Crystal  System  Method  Remark  Result
In-Ga-O in the amorphous phase (In:Ga at. ratio 1:5)  Ga atom (bonded to 5 O; 3.07 Å from the defect) at an O vacancy holding one H (charge -1; as H on metal; the missing O was bonded to 1 In and 2 Ga; nearest metals Ga at 1.7 Å, In at 1.9 Å, Ga at 2.1 Å, Ga at 3.1 Å and Ga at 3.6 Å)  HSE06 on r2SCAN geometries  such values missed their lab check; a learned potential made the glass; metals trap two of the electrons, and in HSE06 such forms are almost never as stable as charge +1  quadrupole coupling C_Q of ⁷¹Ga -19.0 MHz
Ga-Zn-O in the amorphous phase (Ga:Zn at. ratio 2:1)  Ga atom (with a share of the trapped electrons; neighbours O at 1.85, 1.86 and 1.93 Å; nearest metal Ga at 2.47 Å; 4.62 Å from the defect) at interstitial H (charge -1; as a hydroxyl; nearest metals Ga at 2.5 Å, Ga at 2.7 Å, Ga at 3.1 Å, Ga at 3.3 Å and Ga at 3.3 Å)  HSE06 on r2SCAN geometries  such values missed their lab check; a learned potential made the glass; metals trap two of the electrons; includes a lasting rearrangement of the glass  quadrupole coupling C_Q of ⁷¹Ga 17.3 MHz; field-gradient asymmetry η 0.47
Ga2O3 (amorphous)  Ga atom (bonded to 4 O at 1.79 to 1.87 Å), pristine, quenched model 8  r2SCAN with semicore states  such values missed their lab check; a learned potential made the glass  quadrupole coupling C_Q of ⁷¹Ga 27.3 MHz
amorphous In-Ga-Zn-O (In:Ga:Zn = 1:4:1)  Ga atom (bonded to 5 O; to 4 O without the defect; 2.92 Å from the defect) at an O vacancy (charge +2; the missing O was bonded to 3 Ga; nearest metals Ga at 2.4 Å, Ga at 2.7 Å, Ga at 2.9 Å, Ga at 3.3 Å and Ga at 3.5 Å)  r²SCAN  such values missed their lab check; a learned potential made the glass  quadrupole coupling C_Q of ⁷¹Ga -32.2 MHz; field-gradient asymmetry η 0.46